First-principles data

formula, case, method, absolute value of the imaginary frequency [cm⁻¹], Hirshfeld fragment charge (first reactant) [e]
transition state of the gas-phase protolysis Rh(EtCp)(chd) + HI → Rh(chd)I + EtCpH, "singlet path; EtCpH: 1-ethylcyclopentadiene, chd: 1,3-cyclohexadiene", ωB97X-D3(BJ), 931, 0.41